Calculated properties

Calculations on YV4Fe8 (I4/mmm) with PBEsol yield a lattice constant a of 8.293 Å and a lattice constant c of 4.648 Å. When it is measured, a = 8.529, c = 4.796 Å (ThMn12 type).
Calculations on Nb5Tl (Cmmm) with HSE06 yield a density of states within about 0.4 eV of the Fermi level of 0.643 states/eV per atom.
With SevenNet-0 (machine-learned potential), we obtain for trirutile zinc tantalate a shear modulus (Hill average) of 74.44 GPa, a Young's modulus (Hill average) of 196.5 GPa, an elastic constant C11 of 231.3 GPa, an elastic constant C12 of 153.8 GPa, an elastic constant C13 of 137.9 GPa and an elastic constant C33 of 324.8 GPa.
With r²SCAN, we obtain for a neutral potassium vacancy (VK) (12-fold site) in K$_{3}$NiO$_{2}$ (#136) (24-site supercell) a mean outward shift of the defect site's first shell of neighbours of 0.041 Å and a largest shift of a host atom of 0.199 Å.
Calculations on substitutional arsenic on the selenium site (As$_{Se}$) in VZrS$_{2}$Se$_{2}$ (#164) (25% As doping) with rev-vdW-DF2 yield a density of states within about 0.4 eV of the Fermi level of 0.464 states/eV per atom, a spin polarisation near the Fermi level of 23.39 %, a net spin moment of the cell of 1 μB and a largest spin moment on one atom of 1.091 μB.
Calculations on the (100) surface plane of SrLa$_{4}$Pt$_{4}$ (#87) (4.8 Å slab) with r²SCAN yield a work function of 2.95 eV.
With PBEsol, we obtain for substitutional platinum on the iridium site (PtIr) in Fe$_{3}$Ir (#123) (1 of 8 replaced) a substitution energy of -0.08 eV.
Calculations on the (001) surface of ScPtAl (Pnma) (11.3 Å film) with HSE12s+SOC yield a work function of 3.58 eV.
Calculations on a two-dimensional crystal of manganese disulfide (#166) (3-layer stack) with LDA yield a density of states within about 0.2 eV of the Fermi level of 0.526 states/eV per atom, a spin polarisation near the Fermi level of -14.10 % and a largest spin moment on one atom of 2.734 μB.
Calculations on Cl substituting for S (site 2 of 3) in La3AgSnS7 (P63) (1 in 14) with Hartree-Fock yield a net spin moment of the cell of 1 μB and a largest spin moment on one atom of 0.366 μB.
Calculations on substitutional arsenic on the tellurium site (AsTe) (next to 5 Pb and 1 Sn) in Pb$_{3}$Sn$_{2}$HgTe$_{6}$ (#6) (1 of 12 replaced) with r²SCAN (remark: doubtful: the cells may differ in a second way, such as a distortion that only some of them made, so their differences needn't come from the stated change) yield a substitution energy of 0.99 eV.
Calculations on substitutional selenium on the tellurium site (SeTe) in Mo$_{2}$S$_{3}$Te (#164) (1 of 6 replaced) with PET-MAD-S 1.6+D3(BJ) (machine-learned potential) yield a substitution energy of -1.04 eV.
With vdW-DF, we obtain for the (100) surface of Pb4CdTe5 (C2/m) (7.7 Å film) an ionization potential of 4.54 eV.
Calculations on Sr$_{2}$Au$_{4}$SnGe$_{3}$ (#115) with PBEsol yield a density of states within about 0.4 eV of the Fermi level of 0.385 states/eV per atom.
With HSE06, we obtain for the (11-20) surface of Zr4ZnGaC2 (P-6m2) (8.2 Å film) a calculated band gap of 0.00 eV.
With r²SCAN, we obtain for Cs$_{2}$MnBr$_{6}$ (#225) (remark: doubtful) a hole mass (harmonic mean over directions) of 1.409 m_e.
With r²SCAN, we obtain for a neutral bromine vacancy (VBr) (next to 1 I) in KIBr$_{6}$ (#2) (24-site supercell) a net spin moment of the cell of 1 μB and a largest spin moment on one atom of 0.448 μB.
Calculations on Ga$_{5}$N$_{2}$PAs$_{2}$ (#8) with r²SCAN yield a calculated gap between filled and empty levels of 0.000 eV.
Calculations on a neutral zirconium-on-titanium antisite (ZrTi) in ZrTiTe$_{4}$ (#10) (24-atom supercell, referenced to the pure elements) with r²SCAN+D3(BJ)-ATM yield a formation energy of -0.72 eV.
Calculations on the (10$\bar{1}$0) surface plane of PdNiF$_{6}$ (#148) (4.3 Å slab) with PBEsol yield a work function of 7.99 eV.
With HSE06, we obtain for the (110) surface of Hf2MnRh (Fm-3m) (11.2 Å film) (remark: doubtful: it includes the strain energy of another functional's geometry) a surface energy of 1.64 J/m².
Calculations on the (110) surface of LiCl (F-43m) (11.5 Å film) with HSE06 yield a surface energy of 0.22 J/m².
Calculations on the (10$\bar{1}$1) surface plane of Au$_{3}$SnBi$_{3}$ (#148) (13.6 Å slab) with MS-B86bl yield a work function of 3.90 eV.
With r²SCAN, we obtain for the (110) surface plane of Ti$_{5}$Co$_{3}$Al$_{2}$ (#123) (4.0 Å slab) (remark: doubtful) a calculated band gap of 0.00 eV.
Calculations on RePt$_{3}$Fe$_{4}$ (#42) with PET-OMat-S (machine-learned potential) (remark: not the ground state) yield a formation energy of -0.05 eV per atom.
Calculations on substitutional aluminum on the gallium site (AlGa) in Ca$_{2}$Pt$_{2}$Ga (#2) (1 of 6 replaced) with BEEF-vdW yield a density of states within about 0.4 eV of the Fermi level of 0.363 states/eV per atom.
Calculations on the (010) surface plane of TiRuSi (#62) (3.9 Å slab) with HSE06 yield a density of states within about 0.2 eV of the Fermi level of 0.523 states/eV per atom.
Calculations on Ca$_{2}$Ni$_{2}$GaC (#71) with HSE06 yield a density of states within about 0.2 eV of the Fermi level of 0.273 states/eV per atom.
Calculations on a neutral zinc vacancy (VZn) (next to 3 S and 1 Te) in Zn$_{3}$S$_{2}$Te (#44) (30-site supercell) with vdW-DF2 yield a calculated widest gap near the Fermi level of 1.531 eV and a calculated gap between filled and empty levels of 0.000 eV.
With SOGGA, we obtain for substitutional bromine on the astatine site (BrAt) (2-fold site) in a sheet of LaAt$_{3}$ (1 of 24 replaced) (remark: doubtful: it includes the strain energy of another functional's geometry) a substitution energy of -0.95 eV.
With LDA, we obtain for lithium orthotantalate (#217) (remark: doubtful: it includes the strain energy of another functional's geometry) a formation energy of -2.88 eV per atom.
Calculations on substitutional manganese on the germanium site (MnGe) in copper germanium sulfide (#44) (1 of 5 replaced) with HISS yield a net spin moment of the cell of 3.637 μB and a largest spin moment on one atom of 4.237 μB.